DFT results

With r2SCAN ΔSCF on r2SCAN+rVV10 geometries, we obtain for a surface Ru atom (bonded to 9 Ru, and to Zn of the adsorbate; 1.2 Å below the adsorbate-free surface's top heavy atom) beside reacted ZnEt2 (split into C2H5Zn (on Ru) and C2H5 (on Ru)) on Ru(0001), with a quarter layer of O in hcp hollows (2×2) (coverage 0.57 per nm²) (remark: its lab check passed, but had no case like this; other products may be lower) an EB(Ru 3d5/2) (EF = 0, calibrated to one experimental line) of 279.45 eV, a ruthenium 3d5/2 core-electron binding energy shift (ΔCEBE) from the same level in the substrate of -0.54 eV, an initial-state Ru 3d5/2 chemical shift referenced to the substrate signal of -0.46 eV and a Ru 3d5/2 final-state shift vs. the substrate line of -0.08 eV.
Calculations on one Xe atom in amorphous SiBCN (hydrogen content 8 at.%, cell composition Si28B24N54C8H10) (most favorable site in one cell, center to nearest glass atom 2.68 Å before insertion, shortest contact after insertion 2.74 Å for Xe–H) with r2SCAN+rVV10 (remark: not checked against measurements; the glass is a bond-switching model; bonds of the glass change; counted from a lower form of the glass) yield a solution energy (relative to the free gas, negative if bound) of 0.28 eV and a zero-point energy correction to the solution energy of 0.02 eV.
Calculations on a C atom (in C9H17N2Zr; bonded to H, 2 C and Zr; one of 5 alike) of the adsorbed product of the step O-H* + ZrCp(NMe2)3 → O-Zr(C5H5)(NMe2)2* + HNMe2 on hydroxylated cubic bixbyite In2O3(111) (3.4 bridging OH/nm²) (coverage = 0.56/nm2) with r2SCAN on r2SCAN+rVV10 geometries (remark: the product may have lower forms) yield an atoms-in-molecules (AIM) charge on C in the ground state of -0.17 e, a QTAIM charge of C in the presence of the core hole, including the hole's charge of -1.27 e and an extra electrons in the adsorbate's Bader volumes with the core hole relative to the ground state (overestimate of charge transfer) of 0.20.
With LAK with a full core hole on r2SCAN geometries, we obtain for the mean spectrum of 8 random O atoms in indium gallium oxide (amorphous, 1 In per 1 Ga) (defect-free, melt-quenched sample 5, broadened by 1 eV, energy scale aligned to the experimental peak of ZnO) (remark: such values missed their lab check; a learned potential made the glass) an E_onset (O K-edge, σ = 0.25 Mb) of 531.83 eV, an O K-edge XAS intensity-weighted average energy (IWAE, 528–548 eV) of 538.50 eV, an O K-edge NEXAFS peak position (1st of 2) of 533.7 eV and an energy of the 2nd of 2 peaks in the O K-edge XANES of 537.9 eV.
Calculations on an O atom (bonded to 2 Ga and 1 Zn; 2.20 Å from the defect) at an O vacancy (charge +2; the missing O was bonded to 1 In, 1 Ga and 2 Zn; nearest metals Ga at 1.9 Å, Zn at 2.3 Å, Zn at 2.3 Å, In at 2.8 Å and Zn at 3.4 Å) in a-InGaZnO (In:Ga:Zn = 1:3:2) with r²SCAN (remark: not checked against measurements; a learned potential made the glass; without the cell's charged background, about 0.2 eV higher per unit of positive charge; with the core hole its sign may differ) yield an initial-state O 1s core-level binding energy shift relative to the O average in the defect-free film of 0.53 eV and a change in the atom's initial-state O 1s binding energy on introducing the defect of 0.31 eV.
With r²SCAN, we obtain for a Zn atom (neighbours O at 1.93, 1.95, 1.97 and 2.07 Å; nearest metal Zn at 2.71 Å; 3.67 Å from the defect) at an O vacancy holding one H (charge 0; as H on metal; the missing O was bonded to 4 Zn; nearest metals Zn at 1.8 Å, Zn at 1.9 Å, Zn at 2.1 Å, Zn at 2.4 Å and Zn at 3.6 Å) in gallium zinc oxide (amorphous, 1 Ga per 5 Zn) (remark: not checked against measurements; a learned potential made the glass; the isotropic part lacks core polarization; this form is never the stable one in HSE06) a Fermi contact term a_iso for ⁶⁷Zn of 13.9 MHz, a principal ⁶⁷Zn hyperfine coupling constant of smallest magnitude of 13.4 MHz, a principal ⁶⁷Zn HFCC (middle in magnitude) of 13.6 MHz and a principal ⁶⁷Zn hyperfine coupling constant of largest magnitude of 14.6 MHz.
With HSE, we obtain for Rh at an interstitial site (Rh_i) in baddeleyite-type HfO2 (charge 0, spin 1/2, about C1 symmetry, nucleus: Hf with 7 O at 2.04 to 2.24 Å, 4.05 Å from the atom with the most spin) (remark: hardly checked against measurements for such a metal; this charge is never the stable one; the isotropic part lacks core polarization) a ¹⁷⁷Hf principal hyperfine coupling constant (smallest in magnitude) of 5.25 MHz, a principal component of A(¹⁷⁷Hf) with the second-largest magnitude of 5.37 MHz and a hafnium-177 hyperfine interaction tensor eigenvalue farthest from zero of 7.70 MHz.
With r2SCAN+rVV10//rev-vdW-DF2, we obtain for the reaction CH4* → CH3* + H* on Si-terminated C54-TiSi2(111) precovered with 10.3 CH3 per nm² (1.36 nm² cell) (remark: the same calculation in rev-vdW-DF2 missed its lab check on clean surfaces' barriers; the layer has a lower arrangement that the search missed; the barrier may be too high, as the path starts above the reactants' lowest state; the surface itself rearranges; counts from the reactant's rearranged layer; the top may be too high, as its layer is in a higher form than the reactant's; may include a further rebuilding of the surface) a TS energy vs. gas-phase reactant of 3.19 eV and an ETS(covered) − ETS(clean), both relative to the gas phase of 1.88 eV.
Calculations on an O atom (bonded to H and C, and to 2 Ta of the surface) of intact adsorbed iPrOH on Ta(110) (clean surface) (coverage = 0.81/nm2) with RPBE ΔSCF on r2SCAN+rVV10 geometries (remark: at best metastable, as a reacted form is lower) yield an EB(O 1s) (EF = 0, calibrated to one experimental line) of 533.63 eV.
Calculations on perovskite BaZrO3 with 1 Zn for Ba in 8 formula units (stress-free, space group P1) with r2SCAN+rVV10 (remark: not checked against measurements) yield a ⟨Ba–X⟩ bond length of 2.896 Å, a length of the shortest bond to any barium atom of 2.696 Å, an effective CN of Ba atoms of 10.7, a largest deviation of Ba from its ideal lattice site of 0.15 Å, a ⟨Zn–X⟩ bond length of 2.058 Å and a length of the shortest bond to any zinc atom of 1.983 Å.
With ωB97M-V/SMD//B3LYP-D4, we obtain for the transition state in the aqueous cleavage of the Si-Si bond of SiH(OH)2-SiH3 (a cluster model of silicon) by acid hydrolysis with H3O⁺ (3 further explicit waters, etchant at 1 mol/L, direct path with no adduct; at this point: Si-O forms, Si-Si breaks and 3 H transfers) a WBI(Si–Si_leaving) of 0.25, a charge of the central Si in Knizia's intrinsic atomic orbital scheme of 1.61 e, a leaving-silicon IAO charge of -0.25 e and a Wiberg bond index of the forming Si–O bond of 0.63.
With HISS, we obtain for the F-decorated V_O near the interface of Al-doped HfO2/SiO2 on Si(001) (0.5 Å into the amorphous SiO2 from interface 2, the first interface of SiO2 with HfO2) (remark: one site in one model; one charge is only metastable; includes a wider rearrangement of the stack; the same calculation in HSE06 missed its lab check) a Fermi energy relative to the Si VBM at which charge states +1 and 0 are equally stable of 2.35 eV.
Calculations on Pt on Rh's site in RhSi (Pnma) with optB86b-vdW on r2SCAN geometries (remark: not checked against measurements) yield a solution energy of Pt relative to bulk Pt and bulk Rh of 0.16 eV.
Calculations on the cobalt silicide CoSi2 (No. 225) (fluorite-type structure, at 2 GPa hydrostatic tension, shear on (001) along [110] with other stresses relaxed, stress and strain relative to the dilated state) with r²SCAN (remark: the structure may change to another form before the highest stress; past the first instability in r2SCAN) yield a relative volume change at 31.5% shear strain of 3.7 %, a relative volume change at 35% shear strain of 4.7 %, a relative volume change at 38.5% shear strain of 5.9 %, a relative volume change at 40.2% shear strain of 6.7 % and a relative volume change at 42% shear strain of 12.2 %.
With HSE, we obtain for an H-decorated As vacancy near the Al2O3 interface on the Ga-terminated GaAs(001) surface (1.7 Å into GaAs from interface 1 (cation-terminated top (001) face of GaAs, in contact with Al2O3)) (remark: one site in one model; a metastable level; includes a wider rearrangement of the stack; its depth differs with its charge; this method missed its lab check) a (-1/-2) charge transition level above the VBM of GaAs of 0.90 eV.
With GGA-PBEsol, we obtain for C_i at the Σ5 (310)[001] STGB in fcc Cu (1 C/(0.20 nm² GB), tension ⊥ GB, T = 0 K, fixed lateral cell, 40-site bicrystal, min. width 3.6 Å, GB–GB distance 12 Å, ε vs. clean bicrystal length, tension > 0) (remark: not fully relaxed) a σn at ε = 17.25% of 12.0 GPa.